Au2Sb3 (R-3m); r2SCAN+D4; bulk modulus 75 GPa
RhBe$_{2}$ (Fddd); r²SCAN; phonon-limited resistivity at 300 K along the best direction in r2SCAN, with any correction for spin-orbit coupling 13.98 μΩ cm
YSn$_{2}$ (Cmmm); r²SCAN; volume 28 Å³ per atom
Magnéli phase V$_{4}$O$_{7}$, double counting: following, kelvin: 600; r2SCAN+DMFT at 600 K, paramagnetic; paramagnet's largest lasting local moment along one axis by DMFT 1.93 μB